Simulation summary

crystal	symmetry	method	result
hexagonal FeGeNi	-	r2SCAN+SOC	orbital moment per Fe atom (M ∥ c) 0.052 μ_B; μ_orb of Fe (spins ∥ a) 0.046 μ_B
LaMnPt₂	R3̄m	r2SCAN+SOC	m_orb(Mn) for M ∥ [0.50 1 −0.12] 0.007 μ_B; μ_orb of Mn (spins ∥ a) 0.018 μ_B; μ_orb of Pt (spins ∥ a) 0.011 μ_B
Co₂ScZr	P4/mmm	r2SCAN+SOC	orbital moment per Sc atom (M ∥ c) -0.010 μ_B; orbital moment per Zr atom (M ∥ c) -0.011 μ_B; μ_orb of Sc (spins ∥ a) -0.010 μ_B; μ_orb of Zr (spins ∥ a) -0.013 μ_B
Hf5Co6Al	Immm	r2SCAN+SOC	orbital moment per Al atom (M ∥ c) 0.001 μ_B; m_orb(Al) for M ∥ b 0.004 μ_B
MnPdPt₂	P4/mmm	r2SCAN+SOC	orbital moment per Mn atom (M ∥ c) 0.017 μ_B; orbital moment per Pd atom (M ∥ c) 0.010 μ_B; orbital moment per Pt atom (M ∥ c) 0.029 μ_B; μ_orb of Mn (spins ∥ a) 0.019 μ_B; μ_orb of Pd (spins ∥ a) 0.000 μ_B; μ_orb of Pt (spins ∥ a) 0.043 μ_B
FeSiTi	P6̄2m	r2SCAN+SOC	orbital moment per Fe atom (M ∥ c) 0.038 μ_B; μ_orb of Ti (spins ∥ a) -0.007 μ_B; μ_orb of Fe (spins ∥ a) 0.041 μ_B
Mn3PdO8	R-3m	r2SCAN+SOC	orbital moment per Mn atom (M ∥ c) -0.015 μ_B; μ_orb of Mn (spins ∥ a) -0.011 μ_B
Co₂MoRh	Cmcm	r2SCAN+SOC	μ_orb of Rh (spins ∥ a) 0.007 μ_B; orbital moment per Mo atom (M ∥ c) 0.001 μ_B
Ni₃Pt₃Rh	R3̄	r2SCAN+SOC	orbital moment per Ni atom (M ∥ c) 0.031 μ_B; orbital moment per Rh atom (M ∥ c) 0.053 μ_B; orbital moment per Pt atom (M ∥ c) 0.100 μ_B; μ_orb of Ni (spins ∥ a) 0.038 μ_B; μ_orb of Rh (spins ∥ a) 0.047 μ_B; μ_orb of Pt (spins ∥ a) 0.097 μ_B
AlCo₆Si	P4/mmm	r2SCAN+SOC	orbital moment per Al atom (M ∥ c) -0.002 μ_B; orbital moment per Si atom (M ∥ c) -0.002 μ_B; μ_orb of Al (spins ∥ a) -0.002 μ_B; μ_orb of Si (spins ∥ a) -0.003 μ_B
CuNiPt₄	P4/mmm	r2SCAN+SOC	orbital moment per Ni atom (M ∥ c) 0.021 μ_B; μ_orb of Ni (spins ∥ a) 0.000 μ_B
FeIr5Al4	P4/mmm	r2SCAN+SOC	orbital moment per Fe atom (M ∥ c) 0.062 μ_B; μ_orb of Fe (spins ∥ a) 0.073 μ_B
Ga₂MnRh	P4/mmm	r2SCAN+SOC	orbital moment per Mn atom (M ∥ c) 0.018 μ_B; m_orb(Mn) for M ∥ b 0.020 μ_B
Co₂CuFeN	P4/mmm	r2SCAN+SOC	orbital moment per Fe atom (M ∥ c) 0.072 μ_B; orbital moment per Co atom (M ∥ c) 0.036 μ_B; μ_orb of Fe (spins ∥ a) 0.051 μ_B
BiFeO₆Sr₂	P2₁/c	r2SCAN+SOC	m_orb(Fe) for M ∥ [1 0 0.10] 0.015 μ_B
Sr2Mn2Ni15	R-3m	r2SCAN+SOC	orbital moment per Sr atom (M ∥ c) -0.002 μ_B; orbital moment per Mn atom (M ∥ c) 0.015 μ_B; μ_orb of Sr (spins ∥ a) -0.001 μ_B; μ_orb of Mn (spins ∥ a) 0.014 μ_B
CrFeSi	Cmmm	r2SCAN+SOC	orbital moment per Fe atom (M ∥ c) 0.020 μ_B; μ_orb of Fe (spins ∥ a) 0.012 μ_B
Fe₂Pt₈Rh	C2/m	r2SCAN+SOC	m_orb(Fe) for M ∥ [0.60 0 1] 0.077 μ_B; m_orb(Rh) for M ∥ [0.60 0 1] 0.034 μ_B; m_orb(Fe) for M ∥ b 0.075 μ_B; m_orb(Rh) for M ∥ b 0.034 μ_B
Fe₃RhZr₂	P6₃/mmc	r2SCAN+SOC	orbital moment per Zr atom (M ∥ c) -0.006 μ_B; orbital moment per Fe atom (M ∥ c) 0.053 μ_B; μ_orb of Zr (spins ∥ a) -0.005 μ_B; μ_orb of Fe (spins ∥ a) 0.053 μ_B
Ni2VGe	P4/mmm	r2SCAN+SOC	orbital moment per V atom (M ∥ c) 0.007 μ_B; μ_orb of V (spins ∥ a) 0.004 μ_B
Fe₃Ti	Cmcm	r2SCAN+SOC	orbital moment per Ti atom (M ∥ c) -0.019 μ_B; μ_orb of Ti (spins ∥ a) -0.019 μ_B
Cr2FeN	Cmcm	r2SCAN+SOC	m_orb(Fe) for M ∥ b 0.059 μ_B; μ_orb of Cr (spins ∥ a) -0.018 μ_B; μ_orb of Fe (spins ∥ a) 0.054 μ_B
MnPt₆W	P4/mmm	r2SCAN+SOC	orbital moment per Mn atom (M ∥ c) 0.035 μ_B; μ_orb of Mn (spins ∥ a) 0.033 μ_B
Pt2NiGe	P4/mmm	r2SCAN+SOC	orbital moment per Ni atom (M ∥ c) -0.007 μ_B; μ_orb of Ni (spins ∥ a) 0.018 μ_B
Hf₃Pd₁₂V	P4/mmm	r2SCAN+SOC	orbital moment per V atom (M ∥ c) -0.014 μ_B; μ_orb of V (spins ∥ a) -0.011 μ_B
CuPd₁₄Rh	Amm2	r2SCAN+SOC	m_orb(Rh) for M ∥ b 0.111 μ_B; μ_orb of Rh (spins ∥ a) 0.131 μ_B; μ_orb of Cu (spins ∥ a) 0.005 μ_B
VCrNiPt	Pmmm	r2SCAN+SOC	μ_orb of Ni (spins ∥ a) 0.007 μ_B; orbital moment per Cr atom (M ∥ c) -0.001 μ_B
Fe₂GaMnN	C2/m	r2SCAN+SOC	m_orb(Mn) for M ∥ [1 0 −0.57] 0.017 μ_B; m_orb(Fe) for M ∥ [1 0 −0.57] 0.058 μ_B; m_orb(Ga) for M ∥ [1 0 −0.57] -0.004 μ_B; m_orb(Mn) for M ∥ b 0.015 μ_B; m_orb(Fe) for M ∥ b 0.059 μ_B; m_orb(Ga) for M ∥ b 0.002 μ_B
Al₇Fe₅La	Imm2	r2SCAN+SOC	orbital moment per La atom (M ∥ c) -0.006 μ_B; μ_orb of La (spins ∥ a) -0.014 μ_B
FeLa₂Mn₃Si₄	P4̄m2	r2SCAN+SOC	orbital moment per La atom (M ∥ c) -0.007 μ_B
Nb6FeGa2	P-62m	r2SCAN+SOC	orbital moment per Fe atom (M ∥ c) 0.028 μ_B
Hf₃Mn₂Rh	P4/mmm	r2SCAN+SOC	μ_orb of Mn (spins ∥ a) 0.012 μ_B